Simulation summary

Within r2SCAN+rVV10, monoclinic Al3SbSe4 [P21/m] is found to have a calculated density of 4.13 g/cc and an atomization energy per atom of 3.92 eV atom⁻¹. orthorhombic perovskite ScYO3 was studied in GGA-PBE, where its calculated density equals 4.84 g/cc and its atomization energy per atom equals 7.07 eV atom⁻¹. Measurements on ScYO3 (Pnma) find a density of 4.931 g/cm³ (perovskite, from unit-cell volume). orthorhombic Ag2Cu3Ru2Y12 [Imm2] (spin-restricted) was studied in r²SCAN, where its calculated density equals 5.79 g/cc, its atomization energy per atom equals 4.38 eV atom⁻¹ and its electronic DOS g(EF) equals 0.929 per eV per atom. Within r2SCAN+U, double perovskite FeMnLa2O6 [P21/c] is found to have a calculated density of 6.59 g/cc and a ΔE vs. competing phases of 21 meV atom⁻¹.